Calculated properties

With DFT-r2SCAN, we obtain for an O atom (bonded to 2 Ga and 2 Zn; 3.88 Å from the defect) at an O vacancy holding two H (charge +2; as one H on metal and a hydroxyl; the missing O was bonded to 1 Ga and 3 Zn; nearest metals Ga at 1.8 Å, Zn at 1.9 Å, Zn at 2.5 Å, Ga at 3.2 Å and Zn at 3.2 Å) in amorphous GaZnO_x (Ga/Zn = 1/5) (remark: not checked against measurements; a learned potential made the glass; without the cell's charged background, about 0.2 eV higher per unit of positive charge; with the core hole its sign may differ) an initial-state O 1s binding-energy shift (relative to its element's mean in the defect-free film) of 0.66 eV and an initial-state O 1s binding-energy shift (relative to the same atom without the defect) of -0.26 eV. With DFT-r2SCAN, we obtain for an O atom (of a hydroxyl; neighbours Zn at 1.99 Å (which has 3 O), In at 2.17 Å (6 O), In at 2.30 Å (6 O); H at 1.025 Å; 1.03 Å from the defect) at interstitial H (charge -1; as a hydroxyl; nearest metals Zn at 2.3 Å, Zn at 2.5 Å, In at 2.6 Å, In at 2.6 Å and In at 2.8 Å) in amorphous In-Zn oxide (In:Zn = 1:2) (remark: not checked against measurements; a learned potential made the glass; it may ionize in a larger cell; metals trap two of the electrons, and in HSE06 such forms are almost never as stable as charge +1; includes a lasting rearrangement of the glass; without the cell's charged background, about 0.2 eV higher per unit of positive charge; with the core hole its sign may differ) an initial-state O 1s binding-energy shift (relative to its element's mean in the defect-free film) of 0.62 eV and an initial-state O 1s binding-energy shift (relative to the same atom without the defect) of 1.68 eV. With DFT-r2SCAN, we obtain for an O atom (bonded to 2 In and 2 Ga; 3.02 Å from the defect) at an O vacancy with one H 4.0 Å away (charge -1; as H on metal; the missing O was bonded to 2 In and 2 Zn; the metals nearest to the vacant site are Ga at 1.6 Å, In at 1.6 Å, Zn at 2.1 Å, Ga at 3.2 Å and Zn at 3.4 Å) in amorphous In-Ga-Zn oxide (In:Ga:Zn = 3:1:1) (remark: not checked against measurements; a learned potential made the glass; it may ionize in a larger cell; metals trap two of the electrons, and in HSE06 such forms are almost never as stable as charge +1; without the cell's charged background, about 0.2 eV higher per unit of positive charge; with the core hole its sign may differ) an initial-state O 1s binding-energy shift (relative to its element's mean in the defect-free film) of 0.40 eV and an initial-state O 1s binding-energy shift (relative to the same atom without the defect) of 0.04 eV. Calculations on an O atom (bonded to 3 Ga; 3.88 Å from the defect) at interstitial H (charge -1; as a hydroxyl; nearest metals Ga at 2.4 Å, In at 2.8 Å, In at 3.0 Å, In at 3.2 Å and Ga at 3.2 Å) in amorphous In-Ga-Zn-O (In:Ga:Zn = 3:2:1) with DFT-r2SCAN (remark: not checked against measurements; a learned potential made the glass; it may ionize in a larger cell; metals trap two of the electrons, and in HSE06 such forms are almost never as stable as charge +1; includes a lasting rearrangement of the glass; without the cell's charged background, about 0.2 eV higher per unit of positive charge; with the core hole its sign may differ) yield an initial-state O 1s binding-energy shift (relative to its element's mean in the defect-free film) of 0.30 eV and an initial-state O 1s binding-energy shift (relative to the same atom without the defect) of 0.03 eV. With DFT-r2SCAN, we obtain for an O atom (bonded to 2 In and 2 Zn; 3.33 Å from the defect) at an O vacancy holding two H (charge +2; as one H on metal and a hydroxyl; the missing O was bonded to 4 In; nearest metals In at 2.1 Å, In at 2.3 Å, In at 2.5 Å, In at 2.6 Å and Ga at 3.3 Å) in amorphous In-Ga-Zn-O (In:Ga:Zn = 4:1:1) (remark: not checked against measurements; a learned potential made the glass; without the cell's charged background, about 0.2 eV higher per unit of positive charge; with the core hole its sign may differ) an initial-state O 1s binding-energy shift (relative to its element's mean in the defect-free film) of 0.06 eV and an initial-state O 1s binding-energy shift (relative to the same atom without the defect) of -0.06 eV. With DFT-r2SCAN, we obtain for an O atom (bonded to 3 In and 1 Zn; 3.07 Å from the defect) at an O vacancy holding one H (charge -1; as H on metal; the missing O was bonded to 2 In and 2 Zn; nearest metals In at 1.4 Å, In at 2.3 Å, Zn at 2.4 Å, Zn at 3.1 Å and Zn at 3.1 Å) in amorphous In-Ga-Zn-O (In:Ga:Zn = 2:1:3) (remark: not checked against measurements; a learned potential made the glass; it may ionize in a larger cell; metals trap two of the electrons, and in HSE06 such forms are almost never as stable as charge +1; without the cell's charged background, about 0.2 eV higher per unit of positive charge; with the core hole its sign may differ) an initial-state O 1s binding-energy shift (relative to its element's mean in the defect-free film) of -0.02 eV and an initial-state O 1s binding-energy shift (relative to the same atom without the defect) of 0.02 eV. Calculations on an O atom (bonded to 4 In; 3.75 Å from the defect) at an O vacancy holding one H (charge -1; as H on metal; the missing O was bonded to 4 In; nearest metals In at 1.7 Å, In at 1.9 Å, In at 2.6 Å, In at 2.6 Å and In at 4.0 Å) in amorphous In-Ga-Zn-O (In:Ga:Zn = 10:1:1) with DFT-r2SCAN (remark: not checked against measurements; a learned potential made the glass; it may ionize in a larger cell; metals trap two of the electrons, and in HSE06 such forms are almost never as stable as charge +1; without the cell's charged background, about 0.2 eV higher per unit of positive charge; with the core hole its sign may differ) yield an initial-state O 1s binding-energy shift (relative to its element's mean in the defect-free film) of -0.05 eV and an initial-state O 1s binding-energy shift (relative to the same atom without the defect) of -0.04 eV. Calculations on an O atom (bonded to 2 In and 2 Zn; 2.87 Å from the defect) at an O vacancy (charge +2; the missing O was bonded to 2 In and 2 Zn; nearest metals Zn at 2.1 Å, Zn at 2.2 Å, In at 2.3 Å, In at 2.8 Å and In at 3.3 Å) in amorphous InZnO_x (In/Zn = 1/1) with DFT-r2SCAN (remark: not checked against measurements; a learned potential made the glass; without the cell's charged background, about 0.2 eV higher per unit of positive charge; with the core hole its sign may differ) yield an initial-state O 1s binding-energy shift (relative to its element's mean in the defect-free film) of 0.28 eV and an initial-state O 1s binding-energy shift (relative to the same atom without the defect) of 0.48 eV.